Sc4AsTeSe3 (P-1), P-1 order with 39% unlike pairs by r²SCAN+SOC → N(E) within ~0.4 eV of E_F 0.348 states/eV per atom
Ge3Sc2Se3Te3 (R3m) by LDA → N(E) within ~0.4 eV of E_F 0.225 states/eV per atom
CoNi4Ru2Al4 intermetallic (P3m1) by HSE06 → N(E) within ~0.4 eV of E_F 0.280 states/eV per atom, spin polarization near the Fermi level -10.95 %, maximum local spin moment 1.674 μ_B
RhIn3 intermetallic (P4_2/mnm) by optB86b-vdW → N(E) within ~0.4 eV of E_F 0.351 states/eV per atom